DFT results

Ba2SbCl (R-3m, No. 166) was studied in DFT (PBEsol), where its C13 equals 17.31 GPa, its C33 equals 21.52 GPa, its C44 equals 18.11 GPa, its Poisson's ratio from the Hill-averaged bulk and shear moduli equals 0.259, its isotropic aggregate VP equals 2.914 km/s and its transverse elastic wave velocity in the polycrystal equals 1.663 km/s.
Within DFT (PBEsol), LaInS2 (P63/mmc, No. 194) is found to have a C13 of 31.00 GPa, a C33 of 68.20 GPa, a C44 of 18.72 GPa, a Poisson's ratio from the Hill-averaged bulk and shear moduli of 0.316, an isotropic aggregate VP of 3.766 km/s and a transverse elastic wave velocity in the polycrystal of 1.953 km/s.
Within DFT-LDA, ordered Ca2AsCl0.5I0.5 (R-3m, No. 166) is found to have a C13 of 22.84 GPa, a C33 of 56.61 GPa, a C44 of 23.59 GPa, a Poisson's ratio from the Hill-averaged bulk and shear moduli of 0.240, an isotropic aggregate VP of 4.426 km/s and a transverse elastic wave velocity in the polycrystal of 2.587 km/s.
Within vdW-DF2, Ca3BiBrCl2 (P4/mmm, No. 123) is found to have a C13 of 11.06 GPa, a C33 of 74.34 GPa, a C44 of 14.37 GPa, a Poisson's ratio from the Hill-averaged bulk and shear moduli of 0.242, an isotropic aggregate VP of 4.099 km/s and a transverse elastic wave velocity in the polycrystal of 2.393 km/s.
Ba2ScO3Cl (P4/nmm, No. 129) was studied in DFT (PBEsol), where its C13 equals 41.96 GPa, its C33 equals 94.59 GPa, its C44 equals 29.70 GPa, its Poisson's ratio from the Hill-averaged bulk and shear moduli equals 0.274, its isotropic aggregate VP equals 4.873 km/s and its transverse elastic wave velocity in the polycrystal equals 2.719 km/s.
CaBePH (P3m1, No. 156) was studied in DFT (PBEsol), where its C13 equals 30.29 GPa, its C33 equals 105.5 GPa, its C44 equals 62.82 GPa, its Poisson's ratio from the Hill-averaged bulk and shear moduli equals 0.173, its isotropic aggregate VP equals 7.827 km/s and its transverse elastic wave velocity in the polycrystal equals 4.922 km/s.
Within hybrid DFT (HSE06), LaGaAl (P-6m2, No. 187) is found to have a C13 of 33.30 GPa, a C33 of 98.91 GPa, a C44 of 57.79 GPa, a Poisson's ratio from the Hill-averaged bulk and shear moduli of 0.177, an isotropic aggregate VP of 5.200 km/s and a transverse elastic wave velocity in the polycrystal of 3.256 km/s.
Within SOGGA, GaAl2BN4 (I-4) is found to have a C13 of 179.5 GPa, a C33 of 335.4 GPa, a C44 of 201.2 GPa, a Poisson's ratio from the Hill-averaged bulk and shear moduli of 0.246, a calculated Vickers hardness (empirical relation) of 21.54 GPa and an isotropic aggregate VP of 9.998 km/s.
Within DFT (PBEsol), MgCdZn2Te4 (R3m) is found to have a C13 of 28.20 GPa, a C33 of 79.17 GPa, a C44 of 13.37 GPa, a Poisson's ratio from the Hill-averaged bulk and shear moduli of 0.330, an isotropic aggregate VP of 3.529 km/s and a transverse elastic wave velocity in the polycrystal of 1.776 km/s.
Within DFT (PBEsol), ScAgAl (P-6m2, No. 187) is found to have a C13 of 55.28 GPa, a C33 of 118.8 GPa, a C44 of 48.63 GPa, a directionally averaged bare plasma frequency of 5.036 eV, a bare in-plane plasma frequency ωp,ab of 4.151 eV and a free-carrier plasma energy in the c direction of 6.452 eV.
MgPb2SSe2 (P-3m1) was studied in DFT (PBEsol), where its C13 equals 45.41 GPa, its C33 equals 92.03 GPa, its C44 equals 41.77 GPa, its Poisson's ratio from the Hill-averaged bulk and shear moduli equals 0.283, its isotropic aggregate VP equals 3.774 km/s and its transverse elastic wave velocity in the polycrystal equals 2.075 km/s.
Within DFT (PBEsol), ordered Mg0.4Cd0.4Hg0.2Te (R3m, No. 160) is found to have a C13 of 26.62 GPa, a C33 of 61.76 GPa, a C44 of 11.09 GPa, a Poisson's ratio from the Hill-averaged bulk and shear moduli of 0.351, an isotropic aggregate VP of 3.220 km/s and a transverse elastic wave velocity in the polycrystal of 1.544 km/s.